DFT results

1. RbY2TlTe4 (P-6m2): vdW-DF-C09 calculated direct band gap 1.956 eV